Calculations on MgO12P4V (#15) with HSE yield a volume of 12.2 Å³ per atom.

With r²SCAN, we obtain for K2NaYF6 (Fm-3m) a volume of 16.6 Å³ per atom.